Computed values

Calculations on a Cu dopant on a Fe site (Cu_{Fe}) in FeF2 (Pa-3) (1 in 16) with r2SCAN+rVV10 yield a substitution energy of -2.22 eV.
Calculations on S substituting for O (site 1 of 3) in ZnSiO3 (Ibam) (1 in 24) with MACE-MPA-0 (machine-learned potential) yield a substitution energy of 3.02 eV.
With r2SCAN, we obtain for a Se dopant on a P site (Se_{P}) (next to 1 B) in Al2BP2As (P3m1) (1 in 18) a substitution energy of 0.99 eV.
With MACE-MPA-0 (machine-learned potential), we obtain for a Mg dopant on an Ag site (Mg_{Ag}) in Na2AgSbCl6 (R3) (1 in 4) a substitution energy of -2.42 eV.
Calculations on a Ge dopant on an Al site (Ge_{Al}) in Co2FeAl (Fm-3m) (1 in 8) with SevenNet-l3i5 (machine-learned potential) yield a substitution energy of 0.75 eV.
Calculations on a Mo dopant on a Sc site (Mo_{Sc}) in ScZrS (P4/nmm) (1 in 8) with HSE06 yield a substitution energy of 2.96 eV.
With N12, we obtain for a Cd dopant on a Ga site (Cd_{Ga}) (site 2 of 2) in Ga2AlB2P5 (Cm) (1 in 10) (remark: doubtful: it includes the strain energy of another functional's geometry) a substitution energy of 1.70 eV.
With SevenNet-l3i5 (machine-learned potential), we obtain for O substituting for Cl (site 2 of 2) in Rb4AuICl2 (P2/m) (1 in 8) a substitution energy of 2.28 eV.